{"formula": "CoCu3Be8", "sg": "R3m", "case": "(01-18) surface", "xc": "DFT (r2SCAN)", "surface energy [J/m2]": 2.43}